## ordered Cd0.4Hg0.6Se0.4Te0.6 (space group Imm2, No. 44)
Stillinger-Weber (force field) results
lowest zone-center optical phonon frequency (negative if imaginary): 34.72 cm-1

## CsCl-type ZrRu
PBEsol results
electronic density of states near the Fermi level (within about 0.2 eV): 0.307 states/eV per atom
mean carrier speed at the Fermi energy: 6.949 10⁵ m/s

## ordered Hf0.5Zr0.5GeS (space group P4mm, No. 99)
SCAN results
remark: doubtful
electronic density of states near the Fermi level (within about 0.4 eV): 0.179 states/eV per atom

## MnCo (space group P-6m2), (11-20) surface, 4.9 Å film
PBE results
remark: doubtful
E_vac − EF: 4.46 eV

## ZnSnPAs (space group Cc, No. 9), (010)-oriented surface, thickness t = 4.1 Å
PBE results
calculated energy gap: 0.99 eV

## ordered Hf0.6Zr0.4 (space group C2/m, No. 12), (001)-oriented surface, thickness t = 14.5 Å
LDA results
electronic density of states near the Fermi level (within about 0.2 eV): 1.341 states/eV per atom

## Ti2WSi6, (100) film, about 8 Å thick ({001} on the underlying tetragonal axes), with Ge for the outermost Si
PBEsol results
E_vac − EF: 4.77 eV

## Ca2NCl (space group P-3m1), (11-20) surface, 5.4 Å film
PBEsol results
surface energy: 1.12 J m⁻²

## laitakarite (Bi4Se3), neutral C interstitial (C_{i}), Se-rich limit, 28-atom supercell
LDA results
remark: doubtful: it includes the strain energy of another functional's geometry
formation enthalpy: 4.04 eV

## ilmenite-type ZnTiO3 (space group R-3), Sb substituting for Ti, 1 in 8
PBE results
total spin moment ms of the cell: 0.927 μ_B
maximum local spin moment: 0.101 μ_B

## ordered Sn0.5Si0.25Ge0.25O2 (space group I-4, No. 82)
SevenNet-0+D3(BJ) (machine-learned potential) results
incompressibility: 192 GPa

## B2 CoAl (space group Pm-3m, No. 221)
PBE results
V/N: 11.6 Å3/atom

## Al6AsP5 (space group Cm, No. 8)
optB88-vdW results
remark: doubtful: it includes the strain energy of another functional's geometry
E_form: -0.73 eV/atom

## HgTe, film with its surfaces parallel to the (110) planes, ≈7 Å thick, Te → S substitution at the outermost Te sites
PBE results
avg. NN distance rNN: 2.656 angstrom
vertical distance between the top and bottom atoms: 4.267 angstrom
nearest-neighbour distance from a substitution site to the rest of the slab: 2.598 angstrom

## HfCo2 (space group Fd-3m, No. 227), substitutional Ni impurity at the Co site (Ni_{Co}), sublattice concentration 1/16
RPBE results
remark: doubtful
total spin moment ms of the cell: 7.498 μ_B

## BeZnO2 (space group P3m1, No. 156), (11-20)-oriented surface, thickness t = 8.9 Å
HSE06@PBE results
electron affinity χ: 3.24 eV

## BiAlO3 (space group P4mm, No. 99)
MACE-MPA-0 (machine-learned potential) results
V/N: 12.4 Å3/atom

## NiSi (space group Pmmn), (001) surface, 14.0 Å film
PBE results
electronic density of states near the Fermi level (within about 0.2 eV): 0.403 states/eV per atom

## CdSc2O4 (space group R3m, No. 160)
PBEsol results
unit-cell edge length a: 6.299 angstrom
lattice parameter c: 16.12 angstrom

## Y5Pb3 (space group P63/mcm, No. 193), neutral Pb vacancy defect (Vac_{Pb}), 32 atoms/cell
LDA results
electronic density of states near the Fermi level (within about 0.4 eV): 0.818 states/eV per atom

## NbCrGe (space group P-62m, No. 189), (10-10)-oriented surface, thickness t = 17.4 Å
r2SCAN results
remark: doubtful: it includes the strain energy of another functional's geometry
surface energy: 2.59 J m⁻²

## In5GaAs6 (space group Cm, No. 8)
PBE results
unit-cell edge length a: 7.489 angstrom
unit cell dimension b: 12.98 angstrom
lattice parameter c: 7.491 angstrom
density: 5.290 g/cm3
avg. NN distance rNN: 2.600 angstrom
cell angle beta (conventional cell): 109.4 degrees

## LaSb, film with its surfaces parallel to the (001) planes, ≈13 Å thick, La → Lu substitution at the outermost La sites
HSE06 results
E_vac − EF: 4.58 eV

## In2SiGeO7 (space group Cm, No. 8)
LDA results
V/N: 12.1 Å3/atom